Simulation summary

Q: What does r2SCAN meta-GGA give for WAlS4 [P21/c]?
A: The DOS near EF (about ±0.4 eV) is 0.411 states/eV per atom, the G_Hill is 56.07 GPa, the isotropic Young's modulus in the Voigt–Reuss–Hill (VRH) scheme is 135.8 GPa, the maximum zone-centre vibrational frequency of the computational cell is 454.4 cm⁻¹, the Poisson's ratio (Voigt–Reuss–Hill average) is 0.211 and the polycrystalline P-wave velocity is 5.485 km s⁻¹.

Task: estimate the optPBE-vdW result for AlO4Os [P21/c].
Answer: DOS near EF (about ±0.4 eV) 0.546 states/eV per atom, spin polarization near EF -19.11 % and maximum atom-resolved spin moment 0.477 Bohr magnetons

Task: estimate the r2SCAN meta-GGA result for Ag8Ba2HgZn [P-6m2].
Answer: DOS near EF (about ±0.4 eV) 0.390 states/eV per atom, G_Hill 20.91 GPa, isotropic Young's modulus in the Voigt–Reuss–Hill (VRH) scheme 56.33 GPa, c11 85.40 GPa, c12 41.55 GPa and c13 50.03 GPa

Task: estimate the DFT-LDA result for Zr8Pt2AgAu [I4/mmm] (-2.4% biaxial strain in the (100) plane).
Answer: DOS near EF (about ±0.4 eV) 0.678 states/eV per atom

Q: What does GGA-PBEsol give for CoFe2Ge [C2/m] (remark: doubtful: it relaxed to a cell whose proportions differ from the given one's by over 8%)?
A: The DOS near EF (about ±0.4 eV) is 0.975 states/eV per atom, the spin polarization near EF is -48.83 % and the maximum atom-resolved spin moment is 2.241 Bohr magnetons.

Q: What does GFN1-xTB (tight binding) give for CGe9Si2 [P3m1]?
A: The DOS near EF (about ±0.4 eV) is 0.172 states/eV per atom.

Task: estimate the WC result for Au8SiSn [P-42m].
Answer: DOS near EF (about ±0.4 eV) 0.178 states/eV per atom and maximum zone-centre vibrational frequency of the computational cell 340.7 cm⁻¹

Q: What does rVV10 give for Nb4S5Se3 [Cm]?
A: The DOS near EF (about ±0.4 eV) is 0.559 states/eV per atom.

Task: estimate the N12 result for Fe2MgO3 [C2/m] (at a pressure of 1.5 GPa) (remark: not the ground state).
Answer: DOS near EF (about ±0.4 eV) 0.631 states/eV per atom and maximum atom-resolved spin moment 3.302 Bohr magnetons

Q: What does LAK give for NbOsRh2 [C2/m]?
A: The DOS near EF (about ±0.4 eV) is 0.653 states/eV per atom.

Task: estimate the GGA-PBEsol result for HfZrAuCu [Cmm2] (remark: doubtful: it relaxed to a cell whose proportions differ from the given one's by over 8%).
Answer: DOS near EF (about ±0.4 eV) 0.528 states/eV per atom and maximum zone-centre vibrational frequency of the computational cell 207.6 cm⁻¹

Q: What does r2SCAN meta-GGA give for NbVAl [Imma]?
A: The DOS near EF (about ±0.4 eV) is 0.828 states/eV per atom and the maximum zone-centre vibrational frequency of the computational cell is 512.1 cm⁻¹.

Q: What does GGA-PBEsol give for Ti2Ta3VC4 [C2] (remark: doubtful: it relaxed to a cell whose proportions differ from the given one's by over 8%)?
A: The DOS near EF (about ±0.4 eV) is 0.459 states/eV per atom, the G_Hill is 130.0 GPa, the isotropic Young's modulus in the Voigt–Reuss–Hill (VRH) scheme is 326.6 GPa, the maximum zone-centre vibrational frequency of the computational cell is 763.4 cm⁻¹, the alloy formation enthalpy from the Immm parent compounds TiTa2C2 and TiV2C2 is 16.13 meV per atom and the Poisson's ratio (Voigt–Reuss–Hill average) is 0.256.

Task: estimate the r²SCAN+D3(BJ) result for Ti6Te3Se [Amm2].
Answer: DOS near EF (about ±0.4 eV) 0.706 states/eV per atom, maximum zone-centre vibrational frequency of the computational cell 319.7 cm⁻¹ and alloy formation enthalpy from the I4/mmm parent compounds Ti3Te2 and Ti3Se2 8.234 meV per atom

Task: estimate the optPBE-vdW result for NbRh4Sn2V [Cmmm] (remark: not the ground state).
Answer: DOS near EF (about ±0.4 eV) 0.725 states/eV per atom, spin polarization near EF 35.32 %, maximum atom-resolved spin moment 1.571 Bohr magnetons and alloy formation enthalpy from the I4/mmm parent compounds VRh2Sn and NbRh2Sn -0.830 meV per atom

Task: estimate the HSE06 hybrid DFT result for MoN6Nb2Zr3 [P3m1].
Answer: DOS near EF (about ±0.4 eV) 0.303 states/eV per atom